BaCaTe2 (Pmmn) was studied in HSE06 hybrid DFT, where its theoretical band gap equals 2.21 eV. Within HSE06 hybrid DFT, Zn₃BeS₄ (#215) is found to have a theoretical band gap of 4.02 eV.